Computed values

With RPBE//rev-vdW-DF2, we obtain for splitting of SiH<sub>2</sub>OC(CH<sub>3</sub>)(CHC(CH<sub>3</sub>)(O))* on Mo(111) into co-product adsorbates acetylacetonate (acac*) and SiH<sub>2</sub>* (acac: acetylacetonate) (remark: the barrier may be too low, as DFT didn't follow the whole path) a barrier height from the adsorbed reactant to the transition state of 0.29 eV.

With RPBE//rev-vdW-DF2, we obtain for the reaction Ir(MeCp)(cod)* → Ir(cyclo[CCH2CH2CHCHCH2CH2CH])(MeCp)* + H* on Ir(111) precovered with 0.6 (MeCp) per nm² (1.61 nm² cell, cod: 1,5-cyclooctadiene) (remark: the reactant is unbound in this method, so this means little) a barrier height from the adsorbed reactant to the transition state of 1.98 eV.